Simulation summary

methylated amorphous SiO2 with 2.8 Si-CH3/nm² and 1.4 OH/nm² (model of SiOCH), bis(diethylamino)silane adsorbed, 1.45 nm² of surface per supercell; transition-state theory on HSE06-D3(BJ)//r2SCAN+rVV10 (remark: not checked against measurements; one patch of a glass that a learned potential made; the slab may have a lower form); Arrhenius activation energy for molecular desorption (250 °C) 0.99 eV; 150 °C rate constant for desorption as the intact molecule, as log10(k/s⁻¹) 7.7; 250 °C rate constant for desorption as the intact molecule, as log10(k/s⁻¹) 9.9; 350 °C rate constant for desorption as the intact molecule, as log10(k/s⁻¹) 11.5; 450 °C rate constant for desorption as the intact molecule, as log10(k/s⁻¹) 12.5